Formula & Symmetry & System & measured & Functional & Result \\
\hline
AgCdSb & F4̄3m, cubic & sulfur-for-antimony substitution (S_Sb), 1 in 8 & - & PET-MAD-S 1.6 (machine-learned potential) & substitutional energy -0.2 eV \\
IrPtNi2Si4 & Pm & Al substituting for Ni (site 2 of 2), 1 in 8 & - & PBEsol & a 5.308 Å; unit-cell parameter b 3.474 Å; cell length c 5.846 Å; doped-site bond distance d_avg, averaged over the 10 nearest neighbours 2.626 Å; ΔV/V (per-atom volumes) 1.589 % \\
TlSe-type InS₂Tl(100) & I4/mcm, tetragonal & 11.6 Å film & - & PBEsol & surface energy σ 0.2 J/m² \\
alpha-W(111) & - & 7.4 Å film & W (bcc, Im-3m): mean surface energy 2.8 J/m² & PBE & surface energy σ 3.7 J/m² \\